conversion of adsorbed CH$_2$CHCH$_2$ and adsorbed oxygen into adsorbed CH$_2$CHCH and adsorbed OH on Rh(100) / harmonic transition-state theory on rev-vdW-DF2 (remark: this method missed its lab check on barriers) / log10 of the forward rate constant in s⁻¹ (200 °C, per site at unit coverages): 2.9 / log10 of the forward rate constant in s⁻¹ (300 °C, per site at unit coverages): 4.5 / log10 of the forward rate constant in s⁻¹ (400 °C, per site at unit coverages): 5.6 / log10 of the backward rate constant in s⁻¹ (300 °C, per site at unit coverages): 3.7
Ru(CH2CHCH2)2(cod) adsorbed on Ru(0001) precovered with 1.9 CH2CHCH2 per nm², 1.59 nm² cell, cod: 1,5-cyclooctadiene / optB88-vdW//rev-vdW-DF2 (remark: the same calculation in rev-vdW-DF2 missed its lab check on clean surfaces; it may split as it lands) / change in adsorption energy from the clean surface (positive if weaker): 0.09 eV